DFT results

formula & space group & method & remark & mixing enthalpy with respect to I-42m Ni3B and I-42m Co3B [meV per atom] \\
\hline
CoNi2B & P1 & PET-OMat-S (machine-learned potential) & doubtful: the cells may differ in a second way, such as a distortion that only some of them made, so their differences needn't come from the stated change & 36.70 \\
Co5NiB2 & C2 & DFT-r2SCAN & doubtful: the cell's symmetry or starting geometry may have kept it from a lower structure & 6.993 \\